DFT (r2SCAN) run on copper [Fm3̄m, #225], Zr_Cu + C_i defect complex, 108-site supercell, pair separation 2.42 Å, 3 common host neighbors, C coordinated by 6 Cu (remark: not checked against measurements) finished: Eb (positive if bound) = 0.469 eV